Computed values

Pd3AsSe (C2/m, No. 12), (001) facet, 12.8 Å film; r2SCAN; surface formation energy 0.51 J/m^2
NbSn2Te4Se2 (C2/m, No. 12); OFR2 (remark: doubtful: it includes the strain energy of another functional's geometry); formation energy from the elements -0.32 eV per atom
CuTa2O6 (Imm2, No. 44), (100) facet, 8.5 Å film; SevenNet-l3i5+D3(BJ) (machine-learned potential); surface formation energy 1.11 J/m^2
CsLiCdTe2 (I-4m2, No. 119), (100) facet, 4.6 Å film; r2SCAN; ionization potential (IP) 4.78 eV
MgLa2Ir3Ge4 (C222), Ga substituting for Ge (site 1 of 3), 1 in 12; r2SCAN+SOC (remark: doubtful: it includes the strain energy of another functional's geometry); substitution energy 0.07 eV
Ca2MgSe3 (Immm, No. 71), (100) facet, 4.0 Å film; LDA; electron affinity (EA) 2.90 eV
HfPt4S4Se6 (Cm, No. 8), isolated sheet, 2 layers; HSE06+D3(BJ) (remark: doubtful); electron affinity (EA) 4.66 eV
BaPdRhGe2 (I-4m2); vdW-DF2; DOS near EF (about ±0.4 eV) 0.615 states/eV per atom